{"compound": "SiC", "space_group": "P63mc", "system": "6H polytype, [0001] uniaxial tension, all other stress components zero", "method": "r²SCAN", "small-strain Young's modulus [GPa]": 570}
{"compound": "Ni on a Sc site at the Σ3 (112)[1-10] symmetric tilt grain boundary of L1_2-ordered Al3Sc", "system": "solute concentration at the boundary of 1 atom/1.64 nm²", "method": "r²SCAN", "remark": "not checked against measurements; the host has moments that may be an artifact; the cut leaves faces that lie above the crystal's plain ones", "solute-induced change in the work of separation per solute atom in the Rice-Wang model, solute staying where cleavage leaves it (negative = embrittling) [eV]": -0.37, "segregation-induced change in ideal work of fracture per unit area, solute staying at its as-cleaved site [J/m2]": -0.04, "solute segregation energy to the free surface of Al3Sc, substitutional bulk reference, no migration to another surface site after cleavage (negative favours segregation) [eV]": -1.49}
{"compound": "monoclinic HfO2", "space_group": "P21/c", "system": "Os on Hf's site, charge +1, spin 3/2, about C1 symmetry, nucleus: O with 1 Os at 1.95 Å and 2 Hf at 2.19 to 2.22 Å, 1.95 Å from the atom with the most spin", "method": "PBEsol on HSE06 geometries", "isotropic ¹⁷O HFCC [MHz]": -1.29, "electron–nuclear dipolar coupling constant T for ¹⁷O (A∥ = A_iso + 2T) [MHz]": -5.00, "eQV_zz/h at the ¹⁷O nucleus [MHz]": -4.36, "spin-up minus spin-down electron count in the atom's Voronoi cell [electrons]": 0.198}
{"compound": "wurtzite AlN", "system": "Sc substitutional on Al neighboring a C substitutional on N, charge 0, spin 1/2, about C3v symmetry, nucleus: N with 4 Al at 1.88 to 1.90 Å, 3.16 Å from the atom with the most spin, mean of 6 alike", "method": "r2SCAN on HSE06 geometries", "remark": "in a test radical the isotropic part was over 25% off the all-electron value", "¹⁴N isotropic hyperfine coupling constant [MHz]": -0.49, "nitrogen-14 anisotropic hyperfine parameter (A∥ − a)/2 [MHz]": 0.12}